First-principles data

| Compound | Symmetry | Method | μ_Ni [Bohr magnetons] |
|---|---|---|---|
| NiRh5Zn2B2 | P4/mbm | r2SCAN meta-GGA | 1.00 |